| formula | symmetry | functional | result | observed |
|---|---|---|---|---|
| C18H15ClN2O2 | P-1 | r2SCAN+rVV10 shifted to the HSE06 gap | refractive index at 589 nm for light polarized at 48° to b 1.66; refractive index at 589 nm for light polarized at 43° to b 1.88; refractive index at 52° from [001] at a wavelength of 589 nm 1.98 | - |
| C5H4ClNO2 | P21/c | r2SCAN+rVV10 shifted to the HSE06 gap | refractive index na at 589 nm 1.77; index of refraction for b-polarized light (589 nm) 1.88; refractive index at 589 nm normal to the ab plane 1.97 | - |
| SbClF3 | Pm | r2SCAN+rVV10 shifted to the HSE06 gap | refractive index for 589 nm light polarised at an angle of 19° to the a-axis 1.65; index of refraction for b-polarized light (589 nm) 1.66; refractive index at 27° from [001] at a wavelength of 589 nm 1.84 | - |
| K3SmSi2O7 | P63/mcm | r2SCAN shifted to the HSE06 gap | refractive index perpendicular to the c axis at 589 nm 1.62; refractive index at 589 nm for light polarized along c 1.63 | - |
| RbGeCl3 | P21/m | r2SCAN+rVV10 shifted to the HSE06 gap | refractive index at 589 nm for light polarized along c 1.80; index of refraction for b-polarized light (589 nm) 1.86; refractive index at 589 nm normal to the bc plane 1.89 | - |
| C14H13N3O8 | P-1 | r2SCAN+rVV10 shifted to the HSE06 gap | refractive index at 589 nm for light polarized at 39° to b 1.56; refractive index at 24° from [001] at a wavelength of 589 nm 2.10; refractive index for 589 nm light polarised at an angle of 38° to the a-axis 2.69 | - |
| Rb2AgH3 | Fmmm | r2SCAN+rVV10 shifted to the HSE06 gap | refractive index na at 589 nm 1.76; index of refraction for b-polarized light (589 nm) 1.81; refractive index at 589 nm for light polarized along c 1.79 | - |
| ZrTeO5 | C2/c | r2SCAN shifted to the HSE06 gap | refractive index at 589 nm for light polarized along c 1.94; index of refraction for b-polarized light (589 nm) 1.98; refractive index at 589 nm normal to the bc plane 2.10 | - |
| Mn2GeO4 | Imma | r2SCAN+U shifted to the HSE06 gap | refractive index na at 589 nm 2.02; index of refraction for b-polarized light (589 nm) 2.03; refractive index at 589 nm for light polarized along c 2.00 | Mn2GeO4 (high-pressure form, orthorhombic, Pbam): refractive index 2.04 (mean index) |
| PbNbF6 | C2/m | r2SCAN shifted to the HSE06 gap | refractive index for 589 nm light polarised at an angle of 20° to the a-axis 1.57; refractive index at 12° from [001] at a wavelength of 589 nm 1.60; index of refraction for b-polarized light (589 nm) 1.62 | - |
| α-SnSe | Pnma | r2SCAN+rVV10 shifted to the HSE06 gap | refractive index na at 589 nm 5.20; index of refraction for b-polarized light (589 nm) 5.38; refractive index at 589 nm for light polarized along c 4.69 | refractive index 3.595 (extrapolated to infinite wavelength), refractive index 3.595 (long-wavelength limit, n infinity) |
| Ba3CaPa2O9 | P-3m1 | r2SCAN shifted to the HSE06 gap with spin–orbit coupling | refractive index perpendicular to the c axis at 589 nm 1.95; refractive index at 589 nm for light polarized along c 1.96 | - |
| K2NaNbSe4 | I-42m | r2SCAN+rVV10 shifted to the HSE06 gap | refractive index perpendicular to the c axis at 589 nm 2.61; refractive index at 589 nm for light polarized along c 2.59 | - |
| MFM-300(In) (C16H8In2O10) | - | r2SCAN+rVV10 shifted to the HSE06 gap | refractive index perpendicular to the c axis at 589 nm 1.45; refractive index at 589 nm for light polarized along c 1.60 | - |
| Pb2Bi2Te4S | P-3m1 | r2SCAN+rVV10 shifted to the HSE06 gap | refractive index perpendicular to the c axis at 589 nm 7.08; refractive index at 589 nm for light polarized along c 6.58 | - |
| Sr6Mg7H26 | C2/m | r2SCAN shifted to the HSE06 gap | refractive index for 589 nm light polarised at an angle of 64° to the a-axis 1.99; refractive index at 25° from [001] at a wavelength of 589 nm 2.00; index of refraction for b-polarized light (589 nm) 2.01 | - |